When NiAs-type CrSb is calculated with PBEsol, the average DOS within approximately ±0.4 eV of the Fermi level is 0.586 states/eV per atom, the spin polarization near the Fermi level is 34.46 % and the largest single-site spin moment (m_max) is 2.893 Bohr magnetons. Measurements on CrSb (P63/mmc) find an ordered moment of 2.7 μB (for Cr, 298 K, neutron diffraction).
We ran LDA on tetragonal La2GaAlO6 (space group I4/m, tetragonal) (remark: doubtful: it includes the strain energy of another functional's geometry) and found that its E_form is -3.4 eV atom⁻¹.
When a (001)-oriented orthorhombic BaBr2 surface (9.9 Å film) is calculated with PBEsol, the calculated direct band gap is 4.594 eV.
When InGaNAs (space group Pmc21) is calculated with PBEsol, the E_form is 0.0 eV atom⁻¹.
When the (110) surface of periclase (MgO) (17.9 Å film) is calculated with SevenNet-l3i5 (machine-learned potential), the surface formation energy is 2.0 J m⁻². As measured, MgO (Fm-3m) has a mean surface energy of 1 J/m² (298 K, in vacuum).
We ran PBE on a neutral Zr-on-Ti antisite (site 2 of 2) in HfZrTi2O8 (space group I-4) (24-atom cell, from the pure elements) and found that its E_f is -0.8 eV.
When a (0001)-oriented β-Si3N4 surface (7.2 Å film) is calculated with LDA, the surface formation energy is 3.1 J m⁻². As measured, Si3N4 (phase not stated) has a mean surface energy of 1.8 J/m² (clean powder).
When cubic Pt (space group Fm-3m, cubic) is calculated with PBE, the Drude plasma energy ħω_p averaged over directions is 8.451 eV and the (ρλ)_avg over directions is 3.616 10⁻¹⁶ Ω m². When it is measured, the plasma energy is 5.15 eV (fcc, optical).
When the (11-20) surface of CdHgZn3S5 (space group R3m) (5.9 Å film) is calculated with r2SCAN, the ionization potential is 6.1 eV.
When orthorhombic Na2GeS3 (space group Cmc21, orthorhombic) is calculated with MACE-MPA-0 (machine-learned potential), the VRH shear modulus G is 11.36 GPa, the E_Hill is 30.02 GPa, the largest normal-mode wavenumber at the simulation cell's Brillouin-zone center is 385.6 cm^-1, the Poisson's ratio from the Hill-averaged bulk and shear moduli is 0.321, the longitudinal acoustic velocity (polycrystalline average) is 4.311 km/s and the isotropic aggregate V_S is 2.215 km/s.
When the (110) surface of Fe2CoNi (space group Pmmm) (8.2 Å film) is calculated with RPBE, the E_vac − E_F is 4.4 eV.
We ran GLLB-SC on a 2D sheet of monoclinic ZrSn2S6 (space group C2/m, monoclinic) (1 layer) and found that its average electron effective mass is 0.74 m0.
We ran PBEsol on titanium at the gallium position (site 4 of 5) in trigonal InGa5P5As (space group P3m1, trigonal) (5% Ti) and found that its net spin magnetisation per cell is 0.997 Bohr magnetons and its largest single-site spin moment (m_max) is 0.704 Bohr magnetons.
When triclinic Si3Ge9N16 (space group P1, triclinic) is calculated with SevenNet-l3i5 (machine-learned potential), the compression modulus is 171 GPa.
When a 2D sheet of Ge10SiCP12 is calculated with PW91, the ionization potential is 5.7 eV.
We ran PBE on a (11-20)-oriented hexagonal perovskite CsMgCl3 surface (11.2 Å film) and found that its average nearest-neighbor distance ⟨d_NN⟩ is 2.701 Å, its z_max − z_min of the slab's atomic positions is 10.74 Å and its shortest nearest-neighbor distance is 2.449 Å.